Calculated properties

DFT-PBEsol predicts that a titanium atom occupying an aluminum lattice site (site 1 of 2) in orthorhombic Al<sub>2</sub>In<sub>4</sub>P<sub>5</sub>As in Pmm2 (1 of 4 replaced) has a substitution energy E<sub>sub</sub> of 0.77 eV. DFT-PBEsol predicts that a chlorine atom occupying an oxygen lattice site (site 3 of 3) in orthorhombic Sc<sub>2</sub>LuLaO<sub>6</sub> in Imm2 (1 of 18 replaced) has a substitution energy E<sub>sub</sub> of 4.68 eV.